W2Ir3Zn (space group P4/mmm) by GGA-PBEsol → c33 411.6 GPa, c44 186.3 GPa, orientationally averaged unscreened plasma frequency 6.470 eV, in-plane Drude plasma frequency 6.952 eV, bare c-axis plasma frequency ωp,c 5.377 eV, ρ0λ averaged over transport directions 8.741 10⁻¹⁶ Ω m²
RbCdYBr5Cl (space group P1) by PET-MAD-S 1.6 (machine-learned potential) → G_Hill 4.95 GPa, VRH Young's modulus 13.09 GPa, highest Gamma-point phonon wavenumber of the calculated cell 246.5 cm⁻¹, excess enthalpy over a mechanical mixture of P312 RbCdYBr6 and P312 RbCdYCl6 -1.631 meV atom⁻¹, polycrystalline Poisson's ratio ν (Hill average) 0.323, vL (polycrystal) 2.300 km s⁻¹
RbK3Zn2Se4 (space group Cm) by HSE06 → calculated minimum direct band gap 3.168 eV
MnCo4 (space group I4/m) by LDA (remark: doubtful) → net magnetization 0.45 μ_B/atom
RuRh2Pd (space group P4/mmm) by r²SCAN → calculated band-gap energy 0.00 eV
HfPdZn2 (space group F-43m) by MACE-MPA-0 (machine-learned potential) → softest optical mode frequency at q = 0 (negative if unstable) 114.1 cm⁻¹
Ni2AuAl (space group P4/mmm) by GGA-PBEsol (remark: doubtful: the average over energy may be far from the value at the Fermi level itself, and can even change the other way) → density of states N(E) averaged over approximately EF ± 0.2 eV 0.395 states/eV per atom, average vF 2.457 10⁵ m/s
Y3LuB4 (space group Cm) by MACE-MPA-0 (machine-learned potential) → cell volume per atom 18.3 Å³ per atom